Simulation summary

Cu3Au-type Zr3In
functional: r2SCAN
plasma frequency: 3.81 eV
rms Fermi velocity: 4.28 ×10⁵ m/s
resistivity times mean free path: 14.8 ×10⁻¹⁶ Ω m²

(C4H10O2N)Cl·H2O (space group No. 1)
functional: r2SCAN+rVV10 shifted to the HSE06 gap
onset of direct absorption at 1 per μm: 6.66 eV
calculated onset above band gap: 0.05 eV
onset of direct absorption at 10 per μm: 7.81 eV
direct absorption at 589 nm: 0.00 per μm
efficiency of an ideal solar cell 0.5 μm thick by direct absorption: 0.0 %